First-principles data

When the reaction O-H* + SiH3(NSi2H6) → O-SiH3* + disilazane on methylated amorphous SiO2 (a model of SiOCH), with 2.8 Si-CH3 and 1.4 OH per nm² (1.45 nm² cell, gas at 10 Pa) is calculated with transition-state theory on optB88-vdW//r2SCAN+rVV10 (remark: not checked against measurements; one patch of a glass that a learned potential made; the slab may have a lower form), the log10 of the first-order rate constant for desorption of the gaseous product in s⁻¹ at 250 °C is 13.0.